Nd2Ti2O7 (Fd-3m) / HSE (remark: 4f levels left out) / calculated smallest direct gap: 4.47 eV
Mn6Co6Ga3Ge (R-3m) / r²SCAN / shear modulus: 71 GPa / modulus of elasticity: 184 GPa
SrCoRuO5 (P21/c) / r²SCAN / magnetic moment: 0.00 μB/atom
double perovskite strontium yttrium ruthenate / HSE / calculated energy gap: 2.39 eV
tetragonal Ge₂MgY₂ (P4/mbm) / GGA-PBEsol / ρ_calc: 5.31 g cm⁻³ / density of states at the Fermi level: 0.31 per eV per atom
Ag7AuTa4Nb4O24 (I4mm) / HSE / ΔHf: -1.96 eV/atom
orthorhombic Ir₄Mg₃Sn (Pmmm) / r²SCAN / magnetic moment: 0.00 μB/atom
Sr3Al5 (P63/mmc) / r²SCAN / average volume per atom: 26.4 Å3/atom
tetragonal Bi₄Sc₅Se(112) (I4/mmm) / r2SCAN+rVV10 / E_vac − EF: 4.02 eV
tetragonal Au₂Ge₂Nd(112) (I4/mmm) / r²SCAN / surface energy γ: 0.87 J/m²
tetragonal CdHg₂MgS₄ (I-42m) / HSE / p-type Fermi surface complexity factor calculated with the HSE06 hybrid functional: 2.2 / mh* in the lightest direction (HSE06): 0.92 mₑ / HSE06 hole effective mass along the heaviest direction: 1.09 mₑ / smallest HSE06 direct gap between the top two valence bands near the band edge: 0.01 eV / assured HSE06 complexity factor for holes: 2.2 / assured hole density-of-states effective mass (HSE06): 1.65 mₑ
tetragonal Ge₃Sn (P-4m2) / GGA-PBEsol / ΔHf: 0.05 eV/atom
tetragonal CdTe₂Zn (I-42d) / r2SCAN+rVV10 / average volume per atom: 31.2 Å3/atom
monoclinic LiMnO₈W₂ (C2/c), neutral W vacancy defect / r2SCAN+U / ΔM_tot per vacancy: -2 Bohr magnetons
monoclinic B₃O₆Sb (C2) / HSE / calculated smallest direct gap: 5.83 eV
monoclinic Mn₃Pt₇(100) (C2/m) / r²SCAN / surface energy γ: 1.76 J/m²